{"compound": "Fe6CoGe", "space_group": "I4/mmm", "method": "DFT-r2SCAN", "shear modulus μ [GPa]": 76, "E [GPa]": 200}
{"compound": "Na2NiCrF7 (sodium nickel chromium fluoride)", "space_group": "Imma", "method": "r2SCAN+U", "shear modulus μ [GPa]": 37, "E [GPa]": 95}
{"compound": "AgSbSe", "space_group": "C2/m", "method": "r2SCAN+rVV10", "shear modulus μ [GPa]": 17, "E [GPa]": 45}
{"compound": "Rh5HgGa4", "space_group": "P4/mmm", "method": "DFT-r2SCAN", "shear modulus μ [GPa]": 76, "E [GPa]": 202}
{"compound": "BiTa3O9 (bismuth tantalum oxide)", "space_group": "Pnma", "method": "DFT-r2SCAN", "shear modulus μ [GPa]": 102, "E [GPa]": 253}
{"compound": "Mg2CdSe3", "space_group": "C2/m", "method": "r2SCAN+rVV10", "shear modulus μ [GPa]": 42, "E [GPa]": 105}
{"compound": "CdZnPb2Sb4", "space_group": "I-4", "method": "r2SCAN+rVV10", "shear modulus μ [GPa]": 18, "E [GPa]": 47}
{"compound": "α-nickel molybdate", "method": "r2SCAN+U", "shear modulus μ [GPa]": 52, "E [GPa]": 138}
{"compound": "Ca3N2", "space_group": "R-3c", "method": "DFT-r2SCAN", "shear modulus μ [GPa]": 41, "E [GPa]": 105}
{"compound": "WFe2B4", "space_group": "Immm", "method": "DFT-r2SCAN", "shear modulus μ [GPa]": 199, "E [GPa]": 479}
{"compound": "intermetallic UFeZn2", "space_group": "P2_1/m", "method": "DFT-r2SCAN", "shear modulus μ [GPa]": 50, "E [GPa]": 129}
{"compound": "intermetallic Ru3Ir7", "space_group": "C2/m", "method": "DFT-r2SCAN", "shear modulus μ [GPa]": 247, "E [GPa]": 606}
{"compound": "Sr16Co7InNb8O48", "space_group": "Fm-3m", "method": "r2SCAN+U", "shear modulus μ [GPa]": 112, "E [GPa]": 278}
{"compound": "intermetallic Fe2CoAl4", "space_group": "I4/mmm", "method": "DFT-r2SCAN", "shear modulus μ [GPa]": 79, "E [GPa]": 193}
{"compound": "Li4Ba3Si8 (lithium barium silicide)", "space_group": "C2/m", "method": "r2SCAN+rVV10", "shear modulus μ [GPa]": 36, "E [GPa]": 85}
{"compound": "ZrTiN2", "space_group": "P4/mmm", "method": "DFT-r2SCAN", "shear modulus μ [GPa]": 172, "E [GPa]": 427}
{"compound": "Ca2PCl", "space_group": "R-3m", "method": "DFT-r2SCAN", "shear modulus μ [GPa]": 24.1, "E [GPa]": 60.1}
{"compound": "stannite copper cadmium germanium selenide", "space_group": "I-42m", "method": "r2SCAN+rVV10", "shear modulus μ [GPa]": 24, "E [GPa]": 65}
{"compound": "CoNb4S8 (cobalt niobium sulfide)", "space_group": "P6_3/mmc", "method": "DFT-r2SCAN", "shear modulus μ [GPa]": 58, "E [GPa]": 139}
{"compound": "intermetallic Fe3Ni6Zn", "space_group": "P2_1/m", "method": "DFT-r2SCAN", "shear modulus μ [GPa]": 84, "E [GPa]": 220}
{"compound": "Pb3GeS4", "space_group": "Pm", "method": "DFT-r2SCAN", "shear modulus μ [GPa]": 17, "E [GPa]": 43}
{"compound": "SrHf4N6 (strontium hafnium nitride)", "space_group": "Cmcm", "method": "DFT-r2SCAN", "shear modulus μ [GPa]": 117, "E [GPa]": 294}
{"compound": "BaCa(CO3)2", "space_group": "P21/m", "method": "DFT-r2SCAN", "shear modulus μ [GPa]": 30, "E [GPa]": 77}
{"compound": "CsCu2Ti2Te8 (cesium copper titanium telluride)", "space_group": "Cm", "method": "r2SCAN+rVV10", "shear modulus μ [GPa]": 18, "E [GPa]": 44}
{"compound": "Ca6GeO8", "space_group": "Fm-3m", "method": "DFT-r2SCAN", "shear modulus μ [GPa]": 76, "E [GPa]": 186}
{"compound": "BaEr2Te4 (barium erbium telluride)", "space_group": "Pnma", "method": "r2SCAN+rVV10", "shear modulus μ [GPa]": 24, "E [GPa]": 62}
{"compound": "intermetallic Li4Pd2Sn", "space_group": "P1", "method": "r2SCAN+rVV10", "shear modulus μ [GPa]": 25, "E [GPa]": 66}
{"compound": "Cd15IrO8Te8", "space_group": "P1", "method": "DFT-r2SCAN", "shear modulus μ [GPa]": 15, "E [GPa]": 40}
{"compound": "AgInSnS4", "space_group": "Imma", "method": "DFT-r2SCAN", "shear modulus μ [GPa]": 24, "E [GPa]": 65}
{"compound": "ZnHf6N3", "space_group": "P21/m", "method": "DFT-r2SCAN", "shear modulus μ [GPa]": 94, "E [GPa]": 237}
{"compound": "Hf3PbN (hafnium lead nitride)", "space_group": "Cmcm", "method": "DFT-r2SCAN", "shear modulus μ [GPa]": 59, "E [GPa]": 151}
{"compound": "Mg2NF", "space_group": "I4_1/amd", "method": "r2SCAN+rVV10", "shear modulus μ [GPa]": 79, "E [GPa]": 192}